Calculated properties

| Formula | Case | Method | Remark | Result |
|---|---|---|---|---|
| α-cristobalite SiO2(101) slab terminated with F at an areal density of 4.9 nm⁻² | etch step (*O)3SiF + Cl(g) → (*O)2SiClF + *O• (Cl• breaking the Si-O back bond, from the Si side), simulation box with 1.63 nm² in-plane area | rev-vdW-DF2//r2SCAN+rVV10 | r2SCAN+rVV10 missed its lab check on barriers; a lower path may exist; semilocal DFT tends to lower or remove radicals' barriers | activation barrier (from the adsorbed state) 1.19 eV; reverse barrier 0.03 eV; overall barrier (largest rise from any state to a later one) 1.19 eV |
| tetragonal P42/nmc HfO2 co-doped with Al on 12.5% of cation sites and F on 6.25% of anion sites | unstressed, disorder represented by a single Hf28Al4O60F4 quasirandom cell | r2SCAN+rVV10 | not checked against measurements; the tetragonal cell is distorted, and is tetragonal only on average; the cell is held, and may deform if free | mean optical permittivity 4.44 |
| polar orthorhombic (Pca21) Hf0.5Zr0.5O2 with Te on 3.12% of the cation sites | stress-free, one quasi-random Zr16Hf15TeO64 cell, uniform polarization reversal with oxygen crossing the cation planes, through Pbcm | GGA-PBEsol | not checked against measurements | switching barrier 155.8 meV per formula unit; energy of the reversed state relative to the start, with the dopants left in place 0.4 meV per formula unit; spontaneous polarization (half the charge switched along c) 68.5 μC/cm² |
| isolated neutral Os–Au diatomic system | lowest-lying state found, unrestricted orbitals | scalar-relativistic CCSD(T) | unlike r2SCAN's | net number of unpaired spins (1.5 Å apart) 1 |
| gas-phase reaction Sb(SMe)3 → Sb(SMe)2 + SMe | - | a collision-limit estimate on CCSD(T)//PBE0-D3(BJ) | not checked against measurements | log10 of an upper bound on the high-pressure rate constant in s⁻¹ (200 °C) -7.6; log10 of an upper bound on the high-pressure rate constant in s⁻¹ (300 °C) -3.1; log10 of an upper bound on the high-pressure rate constant in s⁻¹ (400 °C) 0.2 |
| amorphous In-Ga-Zn oxide (In:Ga:Zn = 2:1:1) | Ga atom (bonded to 4 O; 3.89 Å from the defect) at an O vacancy holding one H (charge +1; as H on metal; the missing O was bonded to 4 In; nearest metals In at 2.0 Å, In at 2.3 Å, In at 2.5 Å, In at 2.7 Å and In at 3.6 Å) | r²SCAN | such values missed their lab check; a learned potential made the glass | quadrupole coupling C_Q of ⁷¹Ga 21.1 MHz; field-gradient asymmetry η 0.07 |
| BaSnO3 perovskite | pseudomorphic (001) layer, in-plane strain εxx = εyy = -1%, I4/mcm, pseudocubic axes b ≥ a, one domain, constant-strain conditions at 0 K | LDA | not checked against measurements; functionals give different space groups | mean static permittivity 18.8; static permittivity normal to the film 20.2; static permittivity along a 18.1; static permittivity along b 18.1; static permittivity along c 20.2 |
| amorphous 1:3:2 indium-gallium-zinc oxide | O atom (of a hydroxyl; neighbours Zn at 2.02 Å (which has 4 O), Ga at 2.14 Å (6 O), In at 2.28 Å (5 O); H at 0.972 Å; 0.97 Å from the defect) at interstitial H (charge +1; as a hydroxyl; nearest metals Zn at 2.4 Å, Zn at 2.5 Å, Ga at 2.6 Å, Zn at 2.7 Å and In at 2.7 Å) | LAK on r2SCAN geometries | such values missed their lab check; a learned potential made the glass | quadrupole coupling C_Q of ¹⁷O -6.59 MHz; field-gradient asymmetry η 0.38 |